{"compound": "Ti10PtSb5", "space_group": "I422", "system": "neutral Ti vacancy (6-fold site), 32-atom cell, from the pure elements", "method": "OFR2", "remark": "doubtful: it includes the strain energy of another functional's geometry", "defect formation energy [eV]": 1.74}
{"compound": "TaRuSi", "space_group": "Pnma, No. 62", "system": "neutral antisite ruthenium on the tantalum sublattice (RuTa), 24-atom supercell, referenced to the pure elements", "method": "r2SCAN+SOC", "defect formation energy [eV]": 0.86}
{"compound": "CaMg2Cu4", "space_group": "I4/mmm, No. 139", "system": "neutral antisite calcium on the magnesium sublattice (CaMg), 28-atom supercell, referenced to the pure elements", "method": "AM05", "remark": "doubtful: it includes the strain energy of another functional's geometry", "defect formation energy [eV]": 0.81}
{"compound": "Mo6PtAl", "space_group": "P-4m2", "system": "neutral O interstitial, 32-atom cell, from the pure elements", "method": "hybrid DFT (HSE06)", "remark": "doubtful: it includes the strain energy of another functional's geometry", "defect formation energy [eV]": 0.07}
{"compound": "Fe9Co2Pt", "space_group": "P4/mmm, No. 123", "system": "neutral cobalt vacancy (VCo), 24-atom supercell, referenced to the pure elements", "method": "SCAN+rVV10", "remark": "doubtful: it includes the strain energy of another functional's geometry", "defect formation energy [eV]": 2.69}
{"compound": "Zr2FeAl3", "space_group": "R-3m, No. 166", "system": "neutral iron vacancy (VFe), 24-atom supercell, referenced to the pure elements", "method": "DFT (PBEsol)", "defect formation energy [eV]": 1.77}
{"compound": "YAuBi2", "space_group": "C2/m", "system": "neutral Y vacancy, 32-atom cell, from the pure elements", "method": "PET-MAD-S 1.6 (machine-learned potential)", "defect formation energy [eV]": 2.19}
{"compound": "TaW5Mo2", "space_group": "Pbam, No. 55", "system": "neutral tantalum vacancy (VTa), 32-atom supercell, referenced to the pure elements", "method": "r2SCAN+D3(BJ)-ATM", "remark": "doubtful", "defect formation energy [eV]": 4.87}
{"compound": "Si4GeSn3", "space_group": "R3", "system": "neutral Sn-on-Ge antisite, 32-atom cell, from the pure elements", "method": "mBEEF", "remark": "doubtful: it includes the strain energy of another functional's geometry", "defect formation energy [eV]": -0.13}
{"compound": "Hf2RhNiCu2Al2", "space_group": "P-4m2, No. 115", "system": "neutral antisite hafnium on the nickel sublattice (HfNi), 32-atom supercell, referenced to the pure elements", "method": "hybrid DFT (HSE06)", "remark": "doubtful: it includes the strain energy of another functional's geometry", "defect formation energy [eV]": 4.07}
{"compound": "V2Mo", "space_group": "Fd-3m", "system": "neutral V-on-Mo antisite, 24-atom cell, Mo-rich", "method": "MS1", "defect formation energy [eV]": -0.04}
{"compound": "MgIrAgIn", "space_group": "F-43m, No. 216", "system": "neutral iridium vacancy (VIr), 32-atom supercell, referenced to the pure elements", "method": "OFR2", "remark": "doubtful: it includes the strain energy of another functional's geometry", "defect formation energy [eV]": 0.26}
{"compound": "CoCN2", "space_group": "P6_3/mmc, No. 194", "system": "neutral antisite nitrogen on the carbon sublattice (NC), 32-atom supercell, referenced to the pure elements", "method": "hybrid DFT (HSE06)", "remark": "doubtful: it includes the strain energy of another functional's geometry", "defect formation energy [eV]": 1.30}
{"compound": "RhCo3Al4", "space_group": "P4/mmm, No. 123", "system": "neutral antisite aluminum on the rhodium sublattice (AlRh), 32-atom supercell, referenced to the pure elements", "method": "PET-OMat-S (machine-learned potential)", "defect formation energy [eV]": 2.49}
{"compound": "Zr2FeNi9", "space_group": "P4/mmm, No. 123", "system": "neutral antisite zirconium on the nickel sublattice (ZrNi) (site 4 of 4), 48-atom supercell, referenced to the pure elements", "method": "DFT (PBEsol)", "defect formation energy [eV]": 0.94}
{"compound": "Y2PtAg", "space_group": "P4/mmm, No. 123", "system": "neutral antisite silver on the yttrium sublattice (AgY), 32-atom supercell, referenced to the pure elements", "method": "PET-OMat-S (machine-learned potential)", "defect formation energy [eV]": 0.76}